Simulation summary

Task: estimate the DFT (PBEsol) result for BAl3As4 (R3m).
Answer: θ_D^el 402.1 K

Task: estimate the WC result for Sr2AsBr (R-3m).
Answer: θ_D^el 221.7 K

Q: What does EAM (force field) give for PdAuCu6 (Fm-3m)?
A: The θ_D^el is 225.3 K.

Q: What does DFT (PBEsol) give for AlB2-type ScB2 (P6/mmm) (at 5 GPa)?
A: The θ_D^el is 1147 K.
As measured, ScB2 (P6/mmm) at ambient pressure has a Debye temperature of 790 K (calorimetric).

Q: What does DFT (PBEsol) give for HfSiC2 (P-4m2) ((001)-plane biaxial strain: +0.75%)?
A: The θ_D^el is 344.3 K.

Q: What does DFT (PBEsol) give for wurtzite ZnTe (P63mc) (at 4.5 GPa)?
A: The θ_D^el is 220.1 K.
When ZnTe (sphalerite, F-43m) at ambient pressure is measured, the Debye temperature is 226 K (0 K).

Task: estimate the DFT (PBEsol) result for IrRu2 (P-3m1).
Answer: θ_D^el 530.2 K

Task: estimate the PET-OMAD-S (machine-learned potential) result for Ti3MgB8 (P6/mmm).
Answer: θ_D^el 1161 K